tetragonal Si [I4/mmm] (initial space group: Immm) was studied in RPBE (remark: doubtful: it includes the strain energy of another functional's geometry), where its E − E(diamond structure) equals 610.2 meV atom⁻¹.
Within PET-OMat-S (machine-learned potential), rhombohedral graphite (C) [R-3m] (C2/m symmetry prior to optimization) (remark: doubtful: it includes the strain energy of another functional's geometry) is found to have an E − E(diamond structure) of -95.54 meV atom⁻¹.
hexagonal Sn [P63/mmc] was studied in GGA-PBE (remark: doubtful: it includes the strain energy of another functional's geometry), where its E − E(diamond structure) equals 8.15 meV atom⁻¹.